Ba2Sc4HfZrO12 in Pm (at 16 GPa) was studied in PBEsol, where its lattice constant a equals 5.257 Å, its b-axis lattice constant equals 7.979 Å, its lattice parameter c equals 5.509 Å, its theoretical density equals 6.584 g/cm3, its average nearest-neighbor distance ⟨dNN⟩ equals 2.074 Å and its shortest bond length from Ba to its first coordination sphere equals 2.427 Å.
Within PBEsol, monoclinic SnSi3CGe3 in Cm is found to have a lattice constant a of 12.55 Å, a b-axis lattice constant of 3.779 Å, a lattice parameter c of 6.650 Å, a theoretical density of 4.623 g/cm3, an average nearest-neighbor distance ⟨dNN⟩ of 2.196 Å and a β (conventional cell) of 99.64 degrees.
orthorhombic RbLiMnO3 in Cmcm was studied in PBE+U, where its lattice constant a equals 5.620 Å, its b-axis lattice constant equals 10.22 Å and its lattice parameter c equals 5.485 Å.
Within PBE, tetragonal Mo3Fe3Al2C2 in P-4m2 (under an applied pressure of 2 GPa) is found to have a lattice constant a of 3.989 Å, a lattice parameter c of 7.891 Å, a theoretical density of 7.054 g/cm3, an average nearest-neighbor distance ⟨dNN⟩ of 2.121 Å, a shortest bond length from Mo to its first coordination sphere of 1.995 Å and a maximum distance from Mo to its first-shell neighbors of 2.065 Å.
Within PBE, rhombohedral InGaS3 in R-3 (ε_[0001] = +0.75%, uniaxial) is found to have a lattice constant a of 6.412 Å, a lattice parameter c of 17.57 Å, a theoretical density of 4.472 g/cm3, an average nearest-neighbor distance ⟨dNN⟩ of 2.474 Å, a shortest bond length from S to its first coordination sphere of 2.449 Å and a maximum distance from S to its first-shell neighbors of 2.765 Å.
Within PBE+D3(BJ), trigonal NbWSe3Te in P3m1 (+3% isotropic strain within the (0001) plane) is found to have a lattice constant a of 3.488 Å, a lattice parameter c of 12.83 Å, a theoretical density of 7.878 g/cm3, an average nearest-neighbor distance ⟨dNN⟩ of 2.614 Å, a shortest bond length from W to its first coordination sphere of 2.579 Å and a maximum distance from W to its first-shell neighbors of 2.579 Å.
In2SeS in Pmn21 was studied in PBE, where its lattice constant a equals 4.081 Å, its lattice parameter c equals 10.87 Å, its theoretical density equals 5.186 g/cm3 and its average nearest-neighbor distance ⟨dNN⟩ equals 2.585 Å.
Within PBE, orthorhombic SnGe3S2Se2 in Imm2 (under an applied pressure of 0.5 GPa) is found to have a lattice constant a of 5.663 Å, a b-axis lattice constant of 5.707 Å, a lattice parameter c of 11.58 Å, a theoretical density of 4.956 g/cm3, an average nearest-neighbor distance ⟨dNN⟩ of 2.582 Å and a shortest bond length from S to its first coordination sphere of 2.431 Å.